First-principles data

## W2Ru2GeSi7 in P4mm, no. 99
MACE-MPA-0 (machine-learned potential) results
atomic volume: 13.5 Å^3/atom

## Zn2PS4 in I-42m, no. 121, keeping the Cu2PS4 lattice
WC results
calculated E_gap: 0.00 eV

## K2MgZn2Se4 in C2/m
SevenNet-l3i5 (machine-learned potential) results
incompressibility: 26 GPa

## LiAgAl2Te4 in I-4, no. 82
PET-OMAD-S (machine-learned potential) results
isotropic shear modulus μ (Hill approximation): 14.55 GPa
E_Hill: 38.61 GPa
elastic stiffness constant C11: 50.26 GPa
elastic stiffness constant C12: 29.46 GPa
elastic stiffness constant C13: 31.78 GPa
elastic stiffness constant C33: 48.39 GPa

## Ga4Si3GeTe4 in Cm
rVV10 results
isotropic shear modulus μ (Hill approximation): 21.95 GPa
E_Hill: 54.25 GPa
max. Γ phonon freq. (computed cell): 416.4 1/cm
enthalpy of mixing ΔH_mix from the R-3m end members GaGeTe and GaSiTe: 2.438 meV atom⁻¹
polycrystalline Poisson's ratio ν (Hill average): 0.236

## YZr2N3 in P-3m1, no. 164
PET-OMat-S (machine-learned potential) results
incompressibility: 204 GPa

## LaAg4Ga2 in I4/mmm, no. 139
r2SCAN results
DOS within ~0.2 eV of EF: 0.378 states/eV per atom

## CuZnBi in F-43m, no. 216
HSE06 results
incompressibility: 69 GPa

## InGa3NSb3 in P3m1, no. 156
r2SCAN results
lowest optical phonon frequency at Γ (imaginary shown as negative): -104.2 1/cm

## 27R-SiC in R3m, +1.5% uniaxial strain along [1-100]
HSE06 results
calculated minimum direct band gap: 4.153 eV
strain energy: 3.549 meV atom⁻¹
uniaxial tensile stress (negative in compression): 7.348 GPa
lab value: unstrained SiC (3C, F-43m): smallest direct gap 6.0 eV (298 K)

## In2Al2SbAs3 in P-4m2, no. 115, under uniaxial strain of +1.5% in the [001] direction
SCAN0 results
calculated minimum direct band gap: 1.817 eV

## ZrNiCuSi2 in I-4m2, no. 119
LAK results
DOS within ~0.2 eV of EF: 0.258 states/eV per atom

## CsLiGeF6 in P312, no. 149
RS-DDH results
calculated E_gap: 11.81 eV

## TaNb2N5 in Cmc21, no. 36
r2SCAN+SOC results
formation energy from the elements: -1.14 eV atom⁻¹

## SrGa2Se4 in I422
PBEsol results
elastic stiffness constant C33: 93.27 GPa
elastic stiffness constant C44: 21.63 GPa
max. Γ phonon freq. (computed cell): 283.0 1/cm
polycrystalline Poisson's ratio ν (Hill average): 0.244
speed of sound (longitudinal, polycrystalline): 3.522 km s⁻¹
polycrystalline shear wave velocity: 2.049 km s⁻¹

## TlMgGaI2Br4 in C2, no. 5
r2SCAN results
atomic volume: 34.6 Å^3/atom

## Cu2GaAlTe4 in I-4, no. 82
MACE-MPA-0 (machine-learned potential) results
elastic stiffness constant C44: 30.83 GPa
polycrystalline Poisson's ratio ν (Hill average): 0.298
speed of sound (longitudinal, polycrystalline): 3.838 km s⁻¹
polycrystalline shear wave velocity: 2.057 km s⁻¹
Debye temperature ΘD from the average sound velocity: 224.3 K

## Y2RuFeZn in Imm2
PBEsol results
atomic volume: 18.7 Å^3/atom

## InBiO2 in P63/mmc, no. 194
LDA (VWN) results
DOS within ~0.2 eV of EF: 0.144 states/eV per atom

## Ca3SeC3 in Cmmm, no. 65, under uniaxial strain of +1% in the [010] direction
PBEsol results
calculated E_gap: 0.34 eV

## Al5As3Bi2 in R3m, no. 160, keeping the Al5As3Sb2 lattice
r2SCAN results
lowest optical phonon frequency at Γ (imaginary shown as negative): 30.43 1/cm

## MgAl2S4 in R-3m, no. 166
r2SCAN+D3(BJ) results
formation energy from the elements: -1.45 eV atom⁻¹

## Li3PSSe3 in Cm, no. 8
MACE-MPA-0 (machine-learned potential) results
atomic volume: 23.0 Å^3/atom

## NiAl4 in R-3m, no. 166
BEEF-vdW results
calculated E_gap: 0.00 eV